Task: estimate the MS-B86bl result for Zr3Sc5Pb8 in Cm, No. 8 (remark: doubtful: it includes the strain energy of another functional's geometry).
Answer: mixing energy relative to ScPb and ZrPb in the Pnma structure 0.409 meV per atom